compound & system & functional & Te–O(ligand) bond length [Å] & Te–oxo bond length [Å] & shortest bond distance r(Te–OH) [Å] & d_max(Te–OH) [Å] \\
\hline
[TeO(HO2)(OH)2]⁻ in aqueous solution & seesaw, singlet, ligand bound by 1 O, protonated at O; ligand, in any protonation state: peroxide & B3LYP-D4/C-PCM with no outer waters & 2.187 & 1.867 & 2.015 & 2.088 \\